Simulation summary

LiScPtSn [F-43m] / PBEsol / frequency of the lowest Γ-point optical mode (negative values denote imaginary frequencies) 139.7 cm⁻¹ / lattice thermal conductivity (κ_xx + κ_yy + κ_zz)/3 at 300 K 7.171 W/(m·K) / average κ_L at 300 K (isotopically pure) 7.297 W/(m·K) / one-third of the trace of the high-frequency dielectric tensor 17.62 / long-wavelength index of refraction (isotropic average) 4.198 / optical birefringence (extraordinary minus ordinary) 0.000
Ga2ScAsS3 [Cm] / SevenNet-0 (machine-learned potential) / frequency of the lowest Γ-point optical mode (negative values denote imaginary frequencies) 46.50 cm⁻¹
Cu2CdSnSSe3 [Cm] / MACE-MPA-0 (machine-learned potential) / frequency of the lowest Γ-point optical mode (negative values denote imaginary frequencies) 49.77 cm⁻¹
ZrRhAg2 [I4/mmm] / LDA / frequency of the lowest Γ-point optical mode (negative values denote imaginary frequencies) 126.0 cm⁻¹